crystal  symmetry  method  result
monoclinic Ca2Ir2In3Ge  #8  DFT-r2SCAN  cell volume per atom 21 Å^3/atom
rhombohedral Mg2Ir3Sn  #166  DFT-r2SCAN  net magnetization 0.1 μB/atom